Within r2SCAN, AgInTe₂ (space group I-42d, No. 122) (under biaxial strain of -1.6% in the (100) plane) is found to have a theoretical smallest direct gap of 0.555 eV. When unstrained AgInTe2 (I-42d) is measured, the smallest direct gap is 1.12 eV (300 K, absorption).